Calculated properties

r2SCAN+rVV10 predicts that (1,3-cyclohexadiene)(p-cymene)ruthenium adsorbed on amorphous Ta₂O₅ with 4.7 OH/nm² (1.27 nm² surface unit cell) (remark: one patch of a glass that a learned potential made; the slab has a lower form) has a shortest distance from the molecule's C to the surface's Ta of 3.26 Å and a net Bader charge of the adsorbed molecule of 0.07 e.